{"compound": "H-free amorphous silicon oxycarbide with 9 at.% C (Si42C10O64 model)", "system": "reaction Si-C + NH3 → Si-NH2 + H-C of one molecule with one Si-C bond, at one 1.96 Å bond picked for a low product, with the attacked Si bonded to 3 O and 1 C, and the leaving C to 4 Si at angles of 105°, 106° and 127° to the bond", "method": "r2SCAN+rVV10", "remark": "the glass is a bond-switching model; the highest of 3 saddles; a higher saddle may lie on the way", "ZPE correction to the barrier measured from the separated reactants (free gas and empty glass) [eV]": 0.08}
{"compound": "wurtzite InN", "system": "aluminum incorporated on the indium sublattice, neutral defects, 1 × 10²⁰ cm⁻³, 300 K, RTA", "method": "PBEsol (partly with r2SCAN force constants) + T-matrix and Boltzmann transport", "remark": "the same calculation in r2SCAN missed its lab check; the host's gap nearly or wholly closes in this functional", "frequency below which phonons carry 50% of the heat [THz]": 1.7, "phonon mean free path at 50% cumulative thermal conductivity [nm]": 360}